compound  symmetry  theory  result  measured
Ra₂BaWO₆  Fm3̄m  r²SCAN  density 8.14 g/cm³; energy above competing phases 17 meV/atom; cohesive energy 5.82 eV/atom  -
MnO  Cmc21  r2SCAN+U  density 4.45 g/cm³; energy above competing phases -100 meV/atom  MnO (manganosite, cubic, Fm-3m): density 5.37 g/cm³
MnBeB  Cmcm  r²SCAN  density 5.21 g/cm³; cohesive energy 4.67 eV/atom; states at Fermi level 0.14 per eV per atom  -
beryllium carbonate  Pma2  PBE  density 2.17 g/cm³; energy above competing phases -24 meV/atom; cohesive energy 6.12 eV/atom  -
CsOH·3H2O  Cm  r2SCAN+rVV10  density 2.89 g/cm³; energy above competing phases 18 meV/atom; cohesive energy 3.58 eV/atom  -
AsTe₂  C2  r2SCAN+rVV10  density 6.02 g/cm³; energy above competing phases 44 meV/atom; cohesive energy 2.65 eV/atom; states at Fermi level 0.44 per eV per atom  -
ZrCoBi  F4̄3m  r²SCAN  density 10.09 g/cm³; energy above competing phases -94 meV/atom; cohesive energy 4.65 eV/atom  -
wadeite-type Rb₂TiSi₃O₉  -  r²SCAN  density 3.60 g/cm³; energy above competing phases -36 meV/atom; cohesive energy 6.02 eV/atom  -
CsLiPt  P63/mmc  PBE  density 6.26 g/cm³; energy above competing phases 312 meV/atom; cohesive energy 2.72 eV/atom  -
Rb₃Bi₂Br₉  R3  r²SCAN  density 3.97 g/cm³; energy above competing phases 43 meV/atom; cohesive energy 2.69 eV/atom  Rb3Bi2Br9 (phase not stated): density 4.51 g/cm³ (single crystal)
NaSbN₂  I4̄2d  r²SCAN  density 4.66 g/cm³; cohesive energy 3.24 eV/atom  -
calcium ferrate(IV)  R3̄c  r2SCAN+U  density 4.46 g/cm³; states at Fermi level 0.114 per eV per atom  -
CdSbO₂Cl  Pbcm  r²SCAN  density 5.72 g/cm³; energy above competing phases 16 meV/atom; cohesive energy 3.48 eV/atom  -
LiMnF₄  P1̄  r2SCAN+U  density 2.34 g/cm³; energy above competing phases 60 meV/atom  -
Hf₂Fe₃Zn  P6₃/mmc  r²SCAN  density 11.14 g/cm³; cohesive energy 4.90 eV/atom; states at Fermi level 0.527 per eV per atom  -
NaAu₃Si  R3̄m  r²SCAN  density 8.84 g/cm³; energy above competing phases 131 meV/atom; cohesive energy 3.36 eV/atom; states at Fermi level 0.16 per eV per atom  -
sodium magnesium trifluoride  Pnma  r²SCAN  density 3.12 g/cm³; energy above competing phases -31 meV/atom; cohesive energy 4.60 eV/atom  density 3.058 g/cm³ (orthorhombic perovskite, 298 K)
strontium bromoiodide  P2₁/c  r2SCAN+rVV10  density 4.19 g/cm³; cohesive energy 3.78 eV/atom  -
Ta₂FeB₂  P4/mbm  r²SCAN  density 12.96 g/cm³; energy above competing phases -10 meV/atom; cohesive energy 7.31 eV/atom; states at Fermi level 0.33 per eV per atom  -
BaTiSe3  Cmc21  r²SCAN  density 5.31 g/cm³; energy above competing phases 12 meV/atom; cohesive energy 4.62 eV/atom; states at Fermi level 0.04 per eV per atom  -
YNbSe₂Br₅  F222  r2SCAN+D4  density 4.31 g/cm³; energy above competing phases 32 meV/atom  -
TiReF8  Cmmm  r²SCAN  density 5.24 g/cm³; energy above competing phases 81 meV/atom; cohesive energy 4.79 eV/atom  -
HgBeCrF4  P4/n  r2SCAN+U  density 4.74 g/cm³; energy above competing phases 51 meV/atom  -
magnesium ditelluride  Pnnm  r²SCAN  density 5.07 g/cm³; energy above competing phases 40 meV/atom; cohesive energy 2.76 eV/atom  -